DFT results

compound  system  theory  remark  result
As on Ga's site near the interface of Al2O3 on cation-terminated In0.5Ga0.5As(001)  9.3 Å into the In0.5Ga0.5As from interface 2, the lower cation-terminated (001) face of In0.5Ga0.5As against Al2O3  r2SCAN  one site in one model; one charge is only metastable; the same calculation in HSE06 missed its lab check  defect transition level (+2/+1) above EV of In0.5Ga0.5As -0.11 eV; defect transition level (+1/0) above EV of In0.5Ga0.5As 0.22 eV
Ga vacancy near the pseudomorphic In0.5Ga0.5As/InP(001) interface  5.2 Å inside the In0.5Ga0.5As layer from interface no. 1, 4-fold As coordination  HSE06  one site in one model; one charge is only metastable; the defect moves or rebonds away from this site; not converged with the cell's size; this method missed its lab check  defect transition level (+1/-3) above EV of In0.5Ga0.5As 0.56 eV; thermodynamic transition level (+1/-3), energy below the conduction band edge of In0.5Ga0.5As -0.05 eV; defect transition level (+1/-3) above EV of InP 1.03 eV; thermodynamic transition level (+1/-3), energy below the conduction band edge of InP 0.30 eV